{"formula": "orthorhombic BaPd5Ge3", "sg": "#63", "xc": "DFT-r2SCAN", "total magnetic moment per atom [μ_B/atom]": 0.00}
{"formula": "monoclinic magnesium orthovanadate", "sg": "#12", "xc": "r2SCAN+rVV10", "total magnetic moment per atom [μ_B/atom]": 0.00}